Relaxed structures from a DFT study of these cases:
- an O vacancy with added NH near the interface of orthorhombic HfO2(100) on amorphous SiO2
- an O vacancy near the interface of orthorhombic HfO2(100) on amorphous SiO2

They can include metastable forms and reference structures, such as a clean host or a free molecule. Learned potentials proposed many of the starting structures, and made any amorphous part.

A periodic cell (HHf50NO173Si37), relaxed in r2SCAN:
262
Lattice="11.2608 0 0 0.0512 11.2991 0 0 0 25.829" pbc="T T T"
O 9.645 7.994 0.014
O 11.166 10.24 0.028
O 6.711 1.089 0.132
O 2.875 6.031 0.168
O 4.937 7.654 0.216
O 9.276 1.914 0.293
O 0.34 6.777 0.333
O 7.239 8.854 0.272
O 4.859 4.15 0.422
O 2.451 10.932 0.388
Hf 2.412 1.852 0.945
Hf 9.08 4.125 0.946
Hf 1.093 4.967 0.952
Hf 3.551 9.312 1.093
Hf 11.259 8.594 1.186
Hf 6.814 10.703 1.249
Hf 5.884 2.799 1.349
Hf 4.624 5.886 1.284
Hf 10.432 0.624 1.431
Hf 8.203 7.392 1.407
O 8.764 10.71 1.743
O 4.233 1.597 1.779
O 10.873 3.689 1.834
O 6.562 6.188 1.87
O 1.859 8.427 1.892
O 0.96 1.097 2.448
O 7.683 3.324 2.412
O 2.027 3.402 2.429
O 5.333 10.056 2.397
O 8.87 5.593 2.568
O 4.162 7.885 2.643
O 9.906 7.907 2.555
O 6.476 1.021 2.714
O 3.233 5.571 2.663
O 11.006 10.2 2.669
O 0.734 6.103 2.946
O 5.304 3.984 3.037
O 7.493 8.625 3.002
O 3.03 10.672 3.019
O 9.777 1.621 3.115
Hf 4.609 0.516 3.599
Hf 0.276 2.845 3.606
Hf 7.044 5.099 3.636
Hf 2.428 7.3 3.61
Hf 9.252 9.664 3.708
Hf 7.93 1.813 4.01
Hf 3.431 4.059 4.011
Hf 10.278 6.282 4.009
Hf 5.644 8.559 3.958
Hf 1.273 10.841 3.973
O 3.485 1.958 4.45
O 10.304 4.217 4.51
O 5.807 6.494 4.473
O 1.252 8.748 4.495
O 8.068 11.053 4.518
O 0.514 1.289 5.018
O 7.278 3.558 5.048
O 9.536 8.079 5.045
O 5.051 10.318 5.013
O 2.744 5.806 5.112
O 1.677 3.538 5.207
O 8.441 5.808 5.193
O 3.93 8.05 5.237
O 10.681 10.342 5.244
O 6.155 1.295 5.294
O 4.657 4.242 5.721
O 0.174 6.505 5.725
O 6.921 8.787 5.686
O 2.457 11.039 5.718
O 9.127 2.015 5.756
Hf 2.304 1.795 6.264
Hf 9.077 4.072 6.275
Hf 4.563 6.323 6.263
Hf 0.082 8.601 6.253
Hf 6.832 10.854 6.264
Hf 10.332 0.629 6.598
Hf 5.845 2.866 6.646
Hf 1.367 5.111 6.645
Hf 8.094 7.398 6.579
Hf 3.643 9.637 6.601
O 6.407 6.193 7.1
O 1.921 8.502 7.119
O 8.65 10.773 7.148
O 4.123 1.72 7.166
O 10.904 3.943 7.153
O 0.843 1.127 7.59
O 9.875 7.923 7.625
O 5.404 10.194 7.637
O 7.623 3.416 7.701
O 3.158 5.631 7.677
O 8.759 5.655 7.809
O 4.276 7.933 7.835
O 11.012 10.168 7.798
O 6.51 1.145 7.934
O 1.995 3.37 7.901
O 0.775 6.224 8.341
O 7.51 8.513 8.33
O 9.746 1.718 8.419
O 5.253 3.927 8.415
O 3.073 10.761 8.365
Hf 4.734 0.63 8.931
Hf 0.194 2.866 8.924
Hf 6.936 5.187 8.886
Hf 2.508 7.395 8.857
Hf 9.2 9.697 8.854
Hf 1.224 10.79 9.14
Hf 10.178 6.389 9.16
Hf 7.905 1.906 9.325
Hf 3.427 4.018 9.32
Hf 5.69 8.662 9.271
O 1.22 8.727 9.64
O 5.686 6.561 9.669
O 10.275 4.313 9.8
O 3.521 1.947 9.93
O 8.211 11.191 9.916
O 0.615 1.224 10.113
O 2.729 5.807 10.235
O 9.564 8.128 10.21
O 5.131 10.419 10.234
O 10.672 10.331 10.331
O 7.282 3.691 10.392
O 8.386 5.937 10.368
O 3.875 8.155 10.504
O 6.155 1.442 10.59
O 1.605 3.524 10.59
O 4.633 4.271 11.038
O 11.264 6.519 10.997
O 6.961 8.898 10.953
O 9.116 2.18 11.134
O 2.282 10.823 11.096
Hf 4.46 6.368 11.414
Hf 0.129 8.613 11.409
Hf 2.187 1.564 11.482
Hf 9.028 4.243 11.47
Hf 6.715 10.915 11.635
Hf 9.962 0.403 11.656
Hf 1.255 5.247 11.832
Hf 8.21 7.515 11.811
Hf 5.912 3.04 12.091
O 6.373 6.303 12.141
O 1.827 8.2 12.267
Hf 3.359 9.461 12.25
O 10.848 3.937 12.469
O 8.449 10.999 12.549
N 0.329 1.357 12.772
O 3.025 5.806 12.806
O 3.498 1.055 12.922
O 9.878 8.1 12.861
O 10.968 10.221 12.895
O 8.782 5.762 12.951
O 5.162 10.358 13.049
O 6.112 1.255 13.101
O 4.628 7.714 13.135
O 1.94 3.344 13.224
O 7.489 3.761 13.212
Si 0.33 2.897 13.447
H 0.596 0.658 13.468
O 7.293 8.217 13.526
O 4.589 3.445 13.586
Si 6.101 7.177 13.553
Si 4.798 0.521 13.746
O 0.814 5.847 13.754
Si 10.309 9.203 13.989
Si 7.833 5.116 14.124
O 2.689 9.883 14.109
Si 2.295 6.132 14.294
Si 3.197 3.539 14.357
O 6.491 5.962 14.601
O 0.323 8.684 14.82
O 11.12 2.856 14.951
Si 1.898 8.93 15.132
O 9.183 9.58 15.087
O 2.923 4.911 15.16
O 2.577 7.456 15.15
O 4.758 0.688 15.375
O 2.854 2.366 15.433
O 8.734 4.981 15.457
O 0.411 0.366 15.938
Si 11.08 1.845 16.21
Si 4.092 1.845 16.333
O 9.525 7.361 16.435
O 5.032 3.177 16.503
O 9.515 1.639 16.565
Si 9.209 8.95 16.595
O 1.833 9.563 16.643
Si 9.416 5.774 16.707
O 10.807 5.025 17.075
Si 0.601 10.504 17.1
O 7.475 3.119 17.26
O 10.447 9.712 17.343
O 0.589 2.635 17.388
O 7.787 9.156 17.397
Si 6.015 3.614 17.711
O 3.667 1.413 17.845
Si 8.667 2.209 17.814
O 6.067 5.186 18.127
O 8.605 5.582 18.075
Si 11.058 3.826 18.151
O 0.887 0.009 18.466
O 8.021 0.974 18.618
O 9.686 3.12 18.699
Si 7.073 8.926 18.865
O 5.554 2.772 19.01
Si 7.319 5.826 18.979
O 5.458 9.071 19.149
Si 4.246 1.874 19.31
O 7.308 7.396 19.281
O 0.674 4.329 19.378
O 1.286 6.912 19.683
Si 8.426 0.12 19.924
O 7.79 9.963 19.879
Si 0.344 10.955 19.928
O 10.057 11.297 19.994
O 4.713 0.565 20.109
O 0.535 9.374 20.059
O 3.291 2.689 20.358
O 7.47 5.078 20.397
Si 1.174 5.455 20.382
O 3.08 8.76 20.391
Si 1.549 8.252 20.56
Si 4.69 8.804 20.576
O 2.643 5.128 20.935
O 1.004 0.479 21.106
O 7.981 0.94 21.218
O 5.091 4.372 21.176
O 5.183 7.447 21.317
Si 3.58 3.923 21.41
Si 4.699 0.202 21.691
Si 6.588 4.642 21.675
O 0.183 5.544 21.662
O 5.087 9.933 21.675
O 1.084 7.96 22.091
O 3.273 0.455 22.346
O 7.235 3.295 22.262
Si 7.247 1.697 22.402
Si 1.702 0.687 22.532
O 5.753 1.098 22.524
O 6.496 5.793 22.813
Si 0.455 6.645 22.824
Si 5.457 7.039 22.866
O 3.404 3.682 23.01
O 1.409 2.164 23.129
O 4.078 6.705 23.626
O 1.244 10.907 23.642
O 10.353 6.793 23.67
O 6.166 8.239 23.721
O 8.102 1.416 23.754
O 1.61 6.22 23.854
Si 2.533 2.865 24.111
Si 2.821 6.969 24.648
O 3.328 1.747 24.944
O 2.646 8.497 25.147
Si 7.911 1.933 25.247
Si 5.867 8.691 25.225
Si 1.153 11.082 25.229
Si 10.146 6.447 25.254
O 1.89 3.591 25.472
O 10.641 4.794 25.498
O 7.418 3.433 25.605
O 5.196 10.116 25.612
O 0.594 1.251 25.752
O 8.6 5.899 25.798

A periodic cell (HHf50NO173Si37, charge +1, net moment 1 μB), relaxed in r2SCAN:
262
Lattice="11.2608 0 0 0.0512 11.2991 0 0 0 25.829" pbc="T T T"
O 9.629 7.996 -0.002
O 11.148 10.25 0.032
O 6.696 1.093 0.135
O 2.85 6.034 0.175
O 4.917 7.665 0.212
O 9.263 1.916 0.296
O 0.316 6.774 0.326
O 7.222 8.858 0.265
O 4.847 4.153 0.418
O 2.437 10.935 0.385
Hf 2.403 1.856 0.934
Hf 9.066 4.123 0.935
Hf 1.072 4.964 0.932
Hf 3.534 9.308 1.07
Hf 11.243 8.594 1.172
Hf 6.801 10.704 1.242
Hf 5.874 2.801 1.34
Hf 4.61 5.892 1.271
Hf 10.421 0.628 1.427
Hf 8.189 7.397 1.393
O 8.752 10.714 1.745
O 4.222 1.603 1.776
O 10.858 3.693 1.832
O 6.546 6.198 1.865
O 1.841 8.434 1.887
O 0.948 1.103 2.447
O 7.671 3.33 2.407
O 2.018 3.411 2.425
O 5.317 10.067 2.389
O 9.891 7.913 2.543
O 8.857 5.598 2.564
O 4.147 7.899 2.635
O 6.468 1.024 2.717
O 3.237 5.582 2.666
O 10.994 10.204 2.672
O 0.726 6.11 2.941
O 5.297 3.983 3.037
O 7.481 8.638 2.995
O 3.017 10.682 3.024
O 9.767 1.627 3.117
Hf 4.593 0.524 3.586
Hf 0.267 2.85 3.595
Hf 7.031 5.105 3.621
Hf 2.412 7.309 3.593
Hf 9.238 9.671 3.696
Hf 5.628 8.573 3.941
Hf 7.921 1.82 4
Hf 3.422 4.065 3.998
Hf 10.267 6.29 3.992
Hf 1.259 10.849 3.967
O 3.478 1.966 4.453
O 10.296 4.226 4.507
O 5.799 6.508 4.467
O 1.241 8.755 4.494
O 8.071 11.064 4.528
O 0.504 1.298 5.016
O 7.273 3.568 5.042
O 9.53 8.087 5.033
O 5.046 10.331 5.009
O 2.736 5.817 5.107
O 1.668 3.548 5.205
O 8.43 5.82 5.186
O 3.921 8.066 5.23
O 6.154 1.306 5.301
O 10.674 10.347 5.265
O 4.653 4.257 5.715
O 0.164 6.516 5.721
O 6.914 8.804 5.68
O 2.447 11.052 5.719
O 9.121 2.027 5.761
Hf 4.562 6.336 6.236
Hf 0.077 8.604 6.244
Hf 2.294 1.804 6.253
Hf 9.071 4.082 6.253
Hf 6.831 10.864 6.255
Hf 10.32 0.639 6.597
Hf 5.838 2.881 6.63
Hf 1.365 5.124 6.626
Hf 8.088 7.416 6.554
Hf 3.638 9.655 6.582
O 6.398 6.221 7.094
O 1.917 8.521 7.114
O 4.117 1.738 7.166
O 10.895 3.974 7.153
O 8.638 10.792 7.173
O 0.831 1.14 7.583
O 9.863 7.937 7.609
O 5.394 10.216 7.635
O 7.611 3.438 7.695
O 3.158 5.647 7.671
O 8.742 5.669 7.797
O 4.279 7.954 7.823
O 10.991 10.185 7.85
O 6.509 1.161 7.947
O 1.991 3.389 7.9
O 0.777 6.245 8.335
O 7.508 8.546 8.324
O 9.74 1.751 8.428
O 5.248 3.952 8.41
O 3.065 10.782 8.368
Hf 2.527 7.401 8.824
Hf 4.726 0.651 8.915
Hf 0.186 2.892 8.907
Hf 6.919 5.217 8.869
Hf 9.19 9.71 8.867
Hf 10.166 6.378 9.111
Hf 1.225 10.808 9.146
Hf 5.683 8.696 9.249
Hf 7.892 1.961 9.307
Hf 3.427 4.044 9.304
O 1.244 8.735 9.626
O 5.678 6.597 9.662
O 10.256 4.325 9.797
O 3.537 1.979 9.93
O 8.285 11.248 9.969
O 0.64 1.252 10.083
O 2.734 5.835 10.234
O 9.582 8.116 10.173
O 5.137 10.448 10.238
O 7.268 3.735 10.382
O 8.375 5.977 10.365
O 3.868 8.189 10.512
O 10.71 10.312 10.463
O 6.166 1.469 10.595
O 1.611 3.55 10.596
O 6.988 8.952 10.919
O 4.638 4.307 11.036
O 11.271 6.507 10.98
O 9.07 2.236 11.142
O 2.303 10.843 11.102
Hf 0.171 8.517 11.331
Hf 4.471 6.403 11.405
Hf 2.218 1.58 11.469
Hf 9.007 4.309 11.468
Hf 9.849 0.452 11.625
Hf 6.691 10.954 11.643
Hf 1.293 5.252 11.826
Hf 8.209 7.581 11.786
Hf 5.913 3.079 12.082
O 6.385 6.379 12.129
O 1.814 8.237 12.3
Hf 3.369 9.487 12.262
N 0.258 1.488 12.525
O 10.828 4.025 12.483
O 8.422 11.001 12.595
O 3.047 5.83 12.807
O 9.876 8.401 12.782
O 3.482 1.077 12.947
O 8.809 5.873 12.968
O 6.105 1.293 13.102
O 4.627 7.77 13.13
O 5.148 10.397 13.061
O 1.923 3.359 13.237
O 7.492 3.858 13.178
O 10.921 10.566 13.289
Si 0.307 2.934 13.401
Si 6.11 7.252 13.542
O 7.298 8.297 13.497
O 4.577 3.459 13.578
O 0.829 5.876 13.743
H 0.458 10.925 13.711
Si 4.796 0.563 13.763
Si 7.842 5.196 14.121
Si 10.258 9.251 14.106
O 2.61 9.921 14.113
Si 2.309 6.143 14.293
Si 3.193 3.544 14.368
O 6.503 6.045 14.593
O 0.308 8.67 14.813
O 11.081 2.695 14.873
O 2.596 7.47 15.141
O 2.921 4.921 15.162
Si 1.891 8.924 15.151
O 9.121 9.537 15.19
O 4.762 0.709 15.387
O 2.853 2.374 15.442
O 8.712 4.993 15.461
O 0.39 0.282 15.949
Si 11.051 1.765 16.194
Si 4.088 1.858 16.355
O 5.023 3.19 16.526
O 9.534 7.325 16.486
O 9.489 1.575 16.553
Si 9.405 5.736 16.74
Si 9.192 8.898 16.696
O 1.82 9.515 16.672
O 10.791 4.961 17.057
Si 0.596 10.458 17.149
O 0.574 2.59 17.333
O 7.473 3.088 17.263
O 10.45 9.659 17.399
O 7.776 9.107 17.479
Si 6.022 3.597 17.736
Si 8.65 2.153 17.81
O 3.66 1.406 17.854
Si 11.051 3.764 18.135
O 8.615 5.545 18.118
O 6.084 5.163 18.166
O 0.929 11.294 18.489
O 7.999 0.918 18.608
O 9.688 3.049 18.687
Si 7.055 8.882 18.943
O 5.564 2.737 19.023
Si 7.332 5.79 19.035
O 5.437 9.014 19.174
Si 4.247 1.851 19.324
O 0.665 4.273 19.36
O 7.322 7.357 19.358
O 1.217 6.871 19.666
Si 8.4 0.098 19.94
O 7.748 9.947 19.944
Si 0.32 10.933 19.949
O 10.031 11.26 19.994
O 4.705 0.535 20.116
O 0.516 9.351 20.061
O 3.29 2.672 20.361
O 7.484 5.025 20.442
Si 1.145 5.411 20.368
O 3.044 8.689 20.366
Si 1.509 8.204 20.546
Si 4.645 8.751 20.588
O 2.627 5.114 20.907
O 0.972 0.468 21.118
O 7.977 0.967 21.208
O 5.079 4.373 21.167
O 5.154 7.403 21.329
Si 3.569 3.918 21.399
Si 4.674 0.164 21.698
Si 6.568 4.614 21.706
O 0.169 5.487 21.662
O 5.013 9.886 21.686
O 1.055 7.915 22.078
O 3.253 0.458 22.344
O 7.174 3.262 22.318
Si 7.227 1.664 22.419
Si 1.683 0.685 22.536
O 5.753 1.021 22.538
O 6.474 5.769 22.841
Si 0.431 6.601 22.814
Si 5.437 7.015 22.879
O 3.389 3.685 23.001
O 1.392 2.163 23.13
O 4.056 6.692 23.641
O 1.227 10.903 23.644
O 10.328 6.767 23.655
O 6.15 8.225 23.717
O 8.097 1.382 23.762
O 1.585 6.197 23.858
Si 2.522 2.866 24.101
Si 2.791 6.961 24.645
O 3.318 1.752 24.94
O 2.615 8.491 25.142
Si 7.901 1.927 25.244
Si 10.124 6.443 25.242
Si 5.852 8.695 25.215
Si 1.137 11.086 25.228
O 1.877 3.592 25.464
O 10.622 4.789 25.489
O 7.408 3.429 25.597
O 5.181 10.12 25.601
O 0.582 1.256 25.752
O 8.582 5.899 25.796

A periodic cell (HHf50NO173Si37, charge +1, net moment 1 μB), relaxed in r2SCAN:
262
Lattice="11.2608 0 0 0.0512 11.2991 0 0 0 25.829" pbc="T T T"
O 9.631 7.996 0.016
O 11.156 10.243 0.028
O 6.698 1.091 0.138
O 2.86 6.031 0.172
O 4.922 7.658 0.219
O 9.262 1.916 0.306
O 0.322 6.774 0.338
O 7.224 8.853 0.28
O 4.841 4.144 0.432
O 2.439 10.931 0.392
Hf 2.405 1.85 0.94
Hf 9.069 4.125 0.945
Hf 1.078 4.963 0.937
Hf 3.536 9.305 1.083
Hf 11.246 8.595 1.182
Hf 6.799 10.704 1.249
Hf 4.612 5.887 1.277
Hf 10.424 0.622 1.429
Hf 5.875 2.796 1.353
Hf 8.19 7.392 1.407
O 4.222 1.594 1.789
O 10.861 3.692 1.839
O 8.751 10.706 1.753
O 6.548 6.185 1.875
O 1.845 8.429 1.898
O 7.674 3.326 2.42
O 2.019 3.402 2.434
O 5.327 10.061 2.412
O 0.948 1.097 2.454
O 8.858 5.593 2.575
O 4.151 7.892 2.648
O 9.894 7.909 2.557
O 6.469 1.022 2.721
O 3.234 5.575 2.669
O 10.997 10.199 2.673
O 0.727 6.104 2.954
O 7.481 8.617 3.018
O 3.021 10.674 3.034
O 9.768 1.618 3.123
O 5.297 3.974 3.051
Hf 4.599 0.516 3.599
Hf 0.266 2.843 3.601
Hf 7.03 5.097 3.633
Hf 2.414 7.301 3.603
Hf 9.236 9.666 3.702
Hf 7.921 1.813 4.008
Hf 3.42 4.057 4.005
Hf 10.268 6.283 4.003
Hf 5.629 8.561 3.961
Hf 1.262 10.84 3.973
O 3.476 1.953 4.469
O 10.297 4.218 4.518
O 5.795 6.495 4.481
O 1.242 8.748 4.506
O 8.054 11.052 4.532
O 0.506 1.289 5.029
O 9.524 8.08 5.049
O 5.037 10.321 5.037
O 7.27 3.558 5.055
O 2.733 5.804 5.111
O 1.666 3.535 5.212
O 8.429 5.809 5.199
O 3.917 8.052 5.25
O 6.141 1.297 5.302
O 10.664 10.344 5.251
O 4.644 4.241 5.729
O 0.159 6.507 5.732
O 6.904 8.789 5.707
O 2.441 11.035 5.735
O 9.117 2.015 5.766
Hf 0.067 8.601 6.246
Hf 2.297 1.792 6.262
Hf 9.069 4.073 6.268
Hf 4.554 6.319 6.255
Hf 6.818 10.857 6.263
Hf 10.324 0.63 6.593
Hf 5.836 2.868 6.643
Hf 1.355 5.108 6.63
Hf 8.086 7.395 6.57
Hf 3.634 9.637 6.608
O 6.398 6.196 7.106
O 1.901 8.514 7.14
O 4.111 1.723 7.197
O 10.89 3.945 7.166
O 8.635 10.78 7.158
O 0.832 1.13 7.604
O 9.858 7.929 7.633
O 7.613 3.42 7.706
O 3.141 5.632 7.671
O 5.403 10.195 7.687
O 8.758 5.657 7.818
O 4.26 7.935 7.85
O 10.999 10.165 7.809
O 6.493 1.149 7.94
O 1.983 3.372 7.906
O 0.762 6.234 8.339
O 7.498 8.507 8.348
O 9.736 1.722 8.433
O 5.25 3.944 8.417
O 3.064 10.768 8.372
Hf 2.483 7.385 8.841
Hf 9.178 9.702 8.842
Hf 4.718 0.629 8.942
Hf 0.182 2.875 8.922
Hf 6.931 5.194 8.878
Hf 1.212 10.815 9.127
Hf 10.174 6.398 9.162
Hf 7.892 1.909 9.31
Hf 3.423 4.019 9.303
Hf 5.682 8.663 9.27
O 5.685 6.584 9.674
O 1.24 8.742 9.697
O 10.306 4.343 9.836
O 3.52 1.953 9.943
O 8.17 11.182 9.917
O 0.586 1.236 10.135
O 2.729 5.798 10.222
O 9.567 8.138 10.223
O 10.65 10.347 10.334
O 5.02 10.405 10.343
O 7.277 3.692 10.388
O 8.389 5.94 10.37
O 3.841 8.148 10.514
O 6.145 1.432 10.586
O 1.606 3.513 10.587
O 4.633 4.274 11.037
O 0.075 6.586 11.004
O 6.94 8.916 10.96
O 2.273 10.86 11.047
O 9.1 2.18 11.135
Hf 4.461 6.354 11.413
Hf 0.078 8.671 11.398
Hf 2.177 1.582 11.484
Hf 9.013 4.244 11.478
Hf 6.753 10.932 11.639
Hf 9.98 0.437 11.666
Hf 1.232 5.216 11.808
Hf 8.186 7.509 11.806
Hf 5.916 3.043 12.073
O 6.374 6.285 12.139
Hf 3.536 9.583 12.057
O 1.896 8.367 12.338
O 10.838 3.921 12.471
O 8.471 11.013 12.561
N 0.329 1.35 12.799
O 2.984 5.832 12.768
O 9.85 8.11 12.841
O 3.501 0.965 12.903
O 10.963 10.21 12.904
O 8.781 5.762 12.951
O 6.126 1.258 13.093
O 4.635 7.713 13.107
O 5.2 10.346 13.105
O 1.935 3.325 13.221
O 7.484 3.763 13.206
H 0.595 0.655 13.499
Si 0.319 2.896 13.467
O 7.29 8.206 13.523
O 4.567 3.399 13.56
Si 6.095 7.168 13.552
O 0.798 5.836 13.736
Si 4.824 0.532 13.756
O 2.546 9.797 13.906
Si 10.267 9.196 13.988
Si 7.831 5.115 14.129
Si 2.28 6.111 14.272
Si 3.191 3.516 14.354
O 6.482 5.952 14.599
O 0.274 8.614 14.795
O 11.103 2.871 14.966
O 2.932 4.903 15.13
O 2.571 7.44 15.119
Si 1.843 8.877 15.062
O 9.164 9.585 15.095
O 4.753 0.695 15.377
O 2.842 2.35 15.429
O 8.733 4.979 15.456
O 0.393 0.384 15.925
Si 11.05 1.853 16.224
Si 4.083 1.851 16.345
O 9.516 7.358 16.429
O 5.009 3.192 16.498
O 1.863 9.609 16.515
O 9.488 1.638 16.576
Si 9.217 8.948 16.607
Si 9.407 5.772 16.713
O 10.798 5.024 17.082
Si 0.627 10.51 17.066
O 7.451 3.132 17.249
O 10.493 9.688 17.311
O 0.564 2.629 17.406
O 7.81 9.172 17.421
Si 5.996 3.632 17.709
O 3.656 1.413 17.847
Si 8.636 2.221 17.822
O 6.052 5.204 18.126
O 8.589 5.585 18.073
Si 11.037 3.827 18.166
O 1.008 11.26 18.446
O 7.976 0.998 18.633
O 9.658 3.131 18.702
Si 7.084 8.937 18.886
O 5.534 2.786 19.003
Si 7.306 5.835 18.985
O 5.466 9.08 19.158
Si 4.236 1.877 19.314
O 7.314 7.404 19.291
O 0.66 4.326 19.387
O 1.274 6.911 19.684
O 10.027 0.031 19.884
Si 8.441 0.136 19.917
O 7.806 9.976 19.895
Si 0.359 10.949 19.901
O 4.712 0.567 20.104
O 0.512 9.367 20.069
O 3.276 2.687 20.36
O 7.455 5.079 20.396
Si 1.165 5.455 20.388
O 3.069 8.762 20.378
Si 1.539 8.251 20.562
Si 4.68 8.804 20.576
O 2.638 5.129 20.934
O 1 0.469 21.095
O 8.049 0.941 21.238
O 5.085 4.356 21.182
O 5.168 7.445 21.317
Si 3.57 3.921 21.411
Si 4.699 0.203 21.687
Si 6.581 4.636 21.677
O 0.174 5.543 21.667
O 5.07 9.931 21.678
O 1.087 7.956 22.096
O 3.275 0.471 22.343
O 7.243 3.292 22.257
Si 7.268 1.694 22.398
Si 1.699 0.684 22.522
O 5.776 1.087 22.503
O 6.482 5.789 22.815
Si 0.445 6.645 22.825
Si 5.445 7.036 22.864
O 3.39 3.683 23.012
O 1.397 2.158 23.125
O 4.066 6.706 23.63
O 1.244 10.905 23.638
O 10.342 6.797 23.672
O 6.156 8.235 23.723
O 8.101 1.417 23.765
O 1.594 6.216 23.863
Si 2.52 2.861 24.105
Si 2.807 6.967 24.646
O 3.316 1.747 24.946
O 2.629 8.494 25.154
Si 5.857 8.691 25.224
Si 1.145 11.083 25.224
Si 7.9 1.934 25.253
Si 10.131 6.448 25.253
O 1.876 3.588 25.47
O 10.626 4.792 25.496
O 7.405 3.433 25.614
O 5.186 10.116 25.618
O 0.584 1.25 25.755
O 8.587 5.9 25.803
